DFT results

DFT-r2SCAN run on In3PSb2 in Cm, no. 8 (remark: doubtful: it includes the strain energy of another functional's geometry) finished: ΔHf = -0.02 eV atom⁻¹
PET-OMat-S (machine-learned potential) run on Y-Au-Mg compound Y3Au2Mg3 in P-62m, no. 189 finished: shear modulus (VRH average) = 18.80 GPa, E_Hill = 50.90 GPa, elastic tensor component C11 = 76.96 GPa, elastic tensor component C12 = 49.03 GPa, elastic tensor component C13 = 47.11 GPa, elastic tensor component C33 = 80.89 GPa
DFT-PBEsol run on calcium bismuth niobium oxide (Ca2BiNbO6) in C2/m, no. 12 finished: mean atomic volume = 13.8 Å3/atom
r2SCAN+rVV10 run on C6H8B2O4 in P-1, no. 2 finished: electron effective mass = 1.73 m₀
PET-MAD-S 1.6 (machine-learned potential) run on AgBGeS4 in I-4, no. 82 finished: shear modulus (VRH average) = 25.31 GPa, E_Hill = 65.67 GPa, elastic tensor component C11 = 83.20 GPa, elastic tensor component C12 = 31.92 GPa, elastic tensor component C13 = 45.39 GPa, elastic tensor component C33 = 74.83 GPa
DFT-r2SCAN run on LuOPV in Pmma, no. 51, +1% biaxial strain in the (100) plane finished: mean atomic volume = 17.2 Å3/atom
DFT-r2SCAN run on CSi5 in C222, no. 21 finished: ΔHf = 0.18 eV atom⁻¹
PBEsol+DMFT run on W-Au-Zn-Pd compound W2Au10Zn3Pd in Amm2, no. 38 finished: theoretical Eg = 0.00 eV
DFT-r2SCAN run on In6GaP7 in R3 finished: hole effective mass (harmonic mean over directions) = 0.177 m₀, shear modulus (VRH average) = 36.84 GPa, E_Hill = 94.14 GPa, elastic tensor component C11 = 127.3 GPa, elastic tensor component C12 = 46.17 GPa
DFT-r2SCAN run on Ta-Cr compound Ta3Cr5 in P4/mmm, no. 123 finished: density = 12.06 g/cm³, mean NN distance = 2.568 angstrom, cell parameter a = 3.008 angstrom, c = 12.22 angstrom, average distance from the Ta site to its 8 nearest neighbors = 2.663 angstrom
DFT-PBEsol run on CaPb3 in Pm-3m, -3% biaxial strain in the (001) plane, other dimensions held finished: theoretical Eg = 0.00 eV [measured: unstrained CaPb3 (L1_2, Pm-3m): band gap = 0 eV (a metal, no gap)]
PBE0 run on N2Sc4Se3 in C2/m, no. 12 finished: theoretical Eg = 2.96 eV